DFT results

| Formula | System | Functional | Remark | Change in work function on coating (the step in the vacuum level, with no band bending) [eV] |
|---|---|---|---|---|
| clean rutile TiO$_{2}$(110) | ordered monolayer of the alcohol C4H10O (R-OH → RO* + H*, R = butyl, H* on a surface anion), 3.49 molecules per square nanometre, with 2 in the computational cell | r2SCAN+rVV10 on rev-vdW-DF2 geometries | this kind of calculation missed its lab check; sensitive to the slab's thickness; such changes were mostly too negative; protons moved, so the layer isn't quite the equation's product | -1.62 |